{"formula": "monoclinic CoGaF5", "sg": "C2/c", "xc": "r2SCAN+U", "remark": "elastically unstable", "elastic constant C46 [GPa]": 5.7}
{"formula": "rhombohedral Rb4Y3HfS8", "sg": "R-3m", "xc": "r2SCAN+rVV10", "minimum Hf–S interatomic distance [angstrom]": 2.62, "minimum Y–S interatomic distance [angstrom]": 2.74, "minimum Rb–S interatomic distance [angstrom]": 3.24}
{"formula": "orthorhombic Sc2Ag3In3", "sg": "Pmmm", "xc": "DFT-r2SCAN", "CIE 1976 lightness": 75, "CIE 1976 a* coordinate": 2, "CIELAB b*": 5, "CIE 1976 a,b chroma": 5}
{"formula": "Nd(NH2SO3)3·2H2O", "sg": "P-1", "xc": "r2SCAN+rVV10", "elastic constant C24 [GPa]": -0.8, "elastic constant C25 [GPa]": 3.8, "elastic constant C26 [GPa]": -3.8, "elastic constant C34 [GPa]": -8.1, "elastic constant C35 [GPa]": 6.0, "elastic constant C36 [GPa]": -2.9}
{"formula": "tetragonal MgZr3", "sg": "I4/mmm", "xc": "DFT-r2SCAN", "intensity reflection coefficient at 450 nm [%]": 55, "intensity reflection coefficient at 550 nm [%]": 59, "intensity reflection coefficient at 633 nm [%]": 58, "intensity reflection coefficient at 650 nm [%]": 59}
{"formula": "monoclinic U6O11", "sg": "Cm", "xc": "r2SCAN+U", "magnetization [T]": 0.65}
{"formula": "triclinic Ca2La8Cr5Ti5O30", "sg": "P-1", "xc": "r2SCAN+U", "mean atomic volume [Å3/atom]": 11.9}
{"formula": "orthorhombic Cs2NaCaBr5", "sg": "Cmc21", "xc": "r2SCAN+rVV10", "conduction-band effective mass [m0]": 0.44}
{"formula": "monoclinic K2TmSbTe4", "sg": "P2/m", "xc": "r2SCAN+rVV10", "remark": "4f levels left out", "computed direct gap E_g^dir [eV]": 1.53, "computed band gap with SOC [eV]": 1.35, "computed lowest direct bandgap including spin-orbit interaction [eV]": 1.35}
{"formula": "tetragonal Cu2AuAl", "sg": "P4/mmm", "xc": "DFT-r2SCAN", "average Bader volume of Cu [Å³]": 12.7, "average Bader volume of Au [Å³]": 21.7, "average Bader volume of Al [Å³]": 7.5}
{"formula": "orthorhombic ordered ZnBr1.5Cl0.5", "sg": "Pmm2", "xc": "r2SCAN+rVV10", "conduction-band effective mass [m0]": 0.32}
{"formula": "triclinic C5H14AsF3O2P2", "sg": "P-1", "xc": "DFT-r2SCAN", "E_g (r2SCAN, no SOC) [eV]": 5.66}